DFT results

Ru(0001) with a quarter monolayer of atomic oxygen adsorbed at hcp hollows in a (2×2) arrangement, Cl atom (bonded to Zr, and to 2 Ru of the surface) of intact adsorbed ZrCl4, coverage 0.99 × 10¹⁴ cm⁻² by r2SCAN ΔSCF on r2SCAN+rVV10 geometries (remark: not checked against measurements) -> core-level Cl 2p3/2 binding-energy shift (relative to Cl bonded to Zr in gaseous ZrCl4, after adding the adsorbate-free surface's work function) -1.96 eV, initial-state part of the Cl 2p3/2 shift (relative to Cl bonded to Zr in gaseous ZrCl4, after adding the adsorbate-free surface's work function) 0.73 eV, final-state (screening) part of the Cl 2p3/2 shift (relative to Cl bonded to Zr in gaseous ZrCl4, after adding the adsorbate-free surface's work function) -2.69 eV
bare RuAl(110), Cl atom (bonded to Nb) of intact adsorbed NbCl5, coverage 1.00 per nm² by r2SCAN ΔSCF on r2SCAN+rVV10 geometries (remark: not checked against measurements; at best metastable, as a reacted form is lower; a charge-transfer final state, so the main line may lie higher) -> core-level Cl 2p3/2 binding-energy shift (relative to Cl bonded to Nb in gaseous NbCl5, 2.27 Å from its heavy neighbour, after adding the adsorbate-free surface's work function) -4.12 eV, final-state (screening) part of the Cl 2p3/2 shift (relative to Cl bonded to Nb in gaseous NbCl5, 2.27 Å from its heavy neighbour, after adding the adsorbate-free surface's work function) -2.02 eV
hydroxylated m-HfO<sub>2</sub>(-111) slab with 2.3 singly coordinated and 2.3 bridge-bonded OH groups per nm² of surface, Cl atom (in Cl3Hf; bonded to Hf) of reacted HfCl4 (split into Cl3Hf (on Hf and O) and Cl (on Hf)), coverage 0.76 × 10¹⁴ cm⁻² by HSE06 ΔSCF on r2SCAN+rVV10 geometries (remark: not checked against measurements; other products may be lower) -> core-level Cl 2p3/2 binding-energy shift (relative to Cl bonded to Hf in gaseous HfCl4) -2.77 eV
OH-terminated α-cristobalite SiO<sub>2</sub>(101) bearing 4.9 single Si–OH groups per square nanometer, Cl atom (bonded to Al; accepting an H bond from O; one of 2 alike) of intact adsorbed AlMeCl2, coverage 0.61 × 10¹⁴ cm⁻² by PBEsol ΔSCF on r2SCAN+rVV10 geometries (remark: not checked against measurements) -> core-level Cl 2p3/2 binding-energy shift (relative to Cl bonded to Al in gaseous AlMeCl2) -1.11 eV